Ni2VGa (Fm-3m, No. 225) / r²SCAN / cohesive energy per atom: 4.49 eV/atom
Nb2CAs MAX phase / r²SCAN / cohesive energy per atom: 6.59 eV/atom
LiBH4 (Pnma, No. 62) / r²SCAN+rVV10 / cohesive energy per atom: 3.25 eV/atom
orthorhombic PtSi (Pnma, No. 62) / r²SCAN / cohesive energy per atom: 5.85 eV/atom
tetragonal MgF2, at the r2SCAN geometry / RPA / cohesive energy per atom: 4.76 eV/atom; vs observed: cohesive energy 5.08 eV per atom
defect chalcopyrite HgGa2S4 / r²SCAN / cohesive energy per atom: 3.22 eV/atom
Na2CdSnS4 (C2, No. 5) / r²SCAN / cohesive energy per atom: 3.24 eV/atom
CuSCN (Pbca) / r²SCAN / cohesive energy per atom: 4.67 eV/atom